DFT results

Task: estimate the RPBE-D3//r2SCAN+rVV10 result for HNEt2 adsorbed on α-quartz SiO2(0001) with 9.7 geminal silanols per nm² (coverage 0.70 per nm², reacted: C4H12N (with H from the surface, unbound)) (remark: the same calculation in r2SCAN+rVV10 missed its lab check; other products may be lower).
Answer: adsorption energy with surface reaction, referenced to the gas-phase molecule (exothermic negative) -0.85 eV

Q: What does RPBE give for HCl on the bare titanium (0001) surface (coverage 0.84 per nm², reacted: split into Cl (on Ti) and H (on Ti), 1 Cl-H bond opened) (remark: the same calculation in r2SCAN+rVV10 missed its lab check; the slab's magnetism is unchecked)?
A: The adsorption energy with surface reaction, referenced to the gas-phase molecule (exothermic negative) is -3.40 eV.

Q: What does RPBE give for the B2H6/C54-TiSi2(001) adsorption system with a bare substrate (coverage 0.64 per nm², reacted: 1 of its B on 1 Ti, 1 of its B on 1 Si and 1 Ti, 3 of its H on 1 Ti, rearranged, and in the adsorbate 1 B-H bond opened) (remark: not checked against measurements; the thin slab distorts; the surface is metastable, as it has a lower form; other products may be lower)?
A: The adsorption energy with surface reaction, referenced to the gas-phase molecule (exothermic negative) is -0.62 eV.

Task: estimate the HSE06-D3//r2SCAN+rVV10 result for HfCp(NMe2)3 adsorbed on bare rutile TiO2(110) (coverage 0.87 per nm², reacted: split into HfC9H17N2 (on O and Ti) and C2H6N (on Ti), 1 Hf-N bond opened) (remark: not checked against measurements; depends on the slab's thickness; other products may be lower).
Answer: adsorption energy with surface reaction, referenced to the gas-phase molecule (exothermic negative) -3.20 eV